At the DFT-PBE level, GaAl₃N₂P₂ in #6 (remark: without LO-TO splitting) shows a highest zone-center phonon frequency of 620 cm-1. At the DFT-PBEsol level, hexagonal trilithium phosphide (remark: without LO-TO splitting) shows a highest zone-center phonon frequency of 492 cm-1. At the GFN1-xTB (tight binding) level, InGa₂P₂As in #156 (at a pressure of 2 GPa) shows a lowest optical phonon at the zone centre (negative if imaginary) of 33.82 cm⁻¹. As measured, Sb (R-3m) has a shear modulus of 19 GPa. As measured, Sb (rhombohedral, R-3m) has a Young's modulus of 78 GPa. As measured, Sb (α-As type, R-3m) has a Poisson's ratio of 0.25. According to PET-OMAD-S (machine-learned potential), Sb in Im-3m has a shear modulus (Hill average) of 15.27 GPa, a Young's modulus (Hill average) of 42.64 GPa, an elastic constant C11 of 86.22 GPa, an elastic constant C12 of 59.61 GPa, an elastic constant C44 of 16.74 GPa and a Poisson's ratio (Hill average) of 0.396. According to SevenNet-0 (machine-learned potential), W₅Ge₃ in #193 ((101̄0) biaxial strain, ε = +0.5%) has an energy relative to the unstrained cell of -0.809 meV/atom and a mean in-plane stress, positive in tension of 0.386 GPa. At the PBE0@PBE level, a sheet of SnBiSbTe4 (+3% biaxial strain in its plane) shows a calculated band gap of 1.35 eV. According to DFT-PBEsol, CuAu-ordered AlInAs₂ (uniaxial strain ε = +1.6% along [110]) has a volume of 25.5 Å³/atom. At the DFT-r2SCAN level, ZnPtO3 in Cmcm (at 4 GPa) shows a longest distance from Zn to its first shell of neighbours of 2.028 Å and a change in volume of -2.225 %.